According to r²SCAN+rVV10, a surface O atom (bonded to H and Si, and to Al of the adsorbate; level with the adsorbate-free surface's top heavy atom) beside the adsorbed product of the step O-AlEt2* → O-Al(CH2CH2)* + C2H6 (earlier: AlEt3 monomer binds at O-H and loses Et as C2H6) on hydroxylated α-cristobalite SiO2(101) (single silanols, 4.9 OH/nm²) (θ = 0.61 nm⁻²) (remark: the product may have lower forms) has a r(O-H) of 0.97 Å, a r(O-Si) of 1.69 Å and a substrate–adsorbate bond distance d(O–Al) of 1.95 Å.
According to r²SCAN+rVV10, a surface O atom (bonded to H and Al, and to Zr of the adsorbate; 0.2 Å above the adsorbate-free surface's top heavy atom) beside reacted Zr(NMe2)4 (turned into C8H25N4Zr (with H from the slab, on O)) on amorphous Al2O3 bearing 7.2 OH groups per square nanometer (θ = 0.45 nm⁻²) (remark: one small patch, and a learned potential made the glass; the surface is metastable, as it has a lower form; other products may be lower) has a r(O-H) of 0.96 Å, a r(O-Al) of 1.77 Å and a substrate–adsorbate bond distance d(O–Zr) of 2.38 Å.
At the r²SCAN+rVV10 level, an O atom (bonded to H and C; donating an H bond to O) of intact adsorbed acetylacetone (enol) on bare diamond(100), with symmetric dimers (2×1) (coverage 0.99 per nm²) (remark: at best metastable, as a reacted form is lower) shows a r(O-H) of 0.97 Å, a r(O-C) of 1.41 Å, a donated H-bond length (H···O) of 1.78 Å and a height z (z = 0 at the top heavy atom of the adsorbate-free surface) of 2.6 Å.
At the r²SCAN+rVV10 level, a surface O atom (bonded to H and 2 Zn; donating an H bond to O; 0.1 Å above the adsorbate-free surface's top heavy atom) beside intact adsorbed C2H4 on hydroxylated w-ZnO(0001) with a bridging OH coverage of 5.6 nm⁻² (θ = 0.92 nm⁻²) (remark: the slab has an unscreened polarization field; a bond of the surface opens) shows a r(O-H) of 0.97 Å, a r(O-Zn) of 2.03 Å and a donated H-bond length (H···O) of 2.06 Å.
According to r²SCAN+rVV10, a surface O atom (bonded to H and Ge, and to Zn of the adsorbate; 0.1 Å below the adsorbate-free surface's top heavy atom) beside the adsorbed product of the step O-H* + ZnEt2 → O-ZnEt* + C2H6 on Ge(100)-(2×1):H,OH with one of each on every dimer and all OH along the same edge of the row (θ = 0.78 nm⁻²) (remark: the product may have lower forms) has a r(O-H) of 0.96 Å, a r(O-Ge) of 1.84 Å and a substrate–adsorbate bond distance d(O–Zn) of 2.24 Å.
At the r²SCAN+rVV10 level, a surface O atom (bonded to H and In, and to Pt of the adsorbate; level with the adsorbate-free surface's top heavy atom) beside intact adsorbed Pt(MeCp)Me3 on amorphous InGaZnO4 bearing 6.9 OH groups per square nanometer (θ = 0.86 nm⁻²) (remark: one small patch, and a learned potential made the glass; the surface is metastable, as it has a lower form; partly dissociated, with a bond stretched by over 18%; a bond of the surface opens) shows a r(O-H) of 0.97 Å, a r(O-In) of 2.10 Å and a substrate–adsorbate bond distance d(O–Pt) of 2.24 Å.
According to r²SCAN+rVV10, a surface O atom (bonded to H and Hf, and to Ti of the adsorbate; donating an H bond to O; 0.1 Å below the adsorbate-free surface's top heavy atom) beside the adsorbed product of the step O-H* + Ti(OiPr)4 → O-Ti(OiPr)3* + iPrOH on hydroxylated m-HfO2(-111) surface with terminal OH, bridging OH and H2O coverages of 2.3, 2.3 and 2.3 nm⁻² (θ = 0.76 nm⁻²) (remark: the product may have lower forms) has a r(O-H) of 0.99 Å, a r(O-Hf) of 2.16 Å, a substrate–adsorbate bond distance d(O–Ti) of 1.94 Å and a donated H-bond length (H···O) of 1.76 Å.
According to r²SCAN+rVV10, a surface O atom (bonded to H and 3 La; donating an H bond to F; 0.2 Å below the adsorbate-free surface's top heavy atom) beside reacted ClF3 (split into ClF2 (on La) and F (on La)) on hydroxylated hexagonal La2O3(0001), with 10.0 OH per nm² (coverage 0.83 per nm²) (remark: one of several forms of this termination; the surface is metastable, as it has a lower form; other products may be lower) has a r(O-H) of 0.97 Å, a shortest O–La bond of 2.43 Å, a longest O-La bond distance of 3.01 Å and a donated H-bond length (H···F) of 1.97 Å.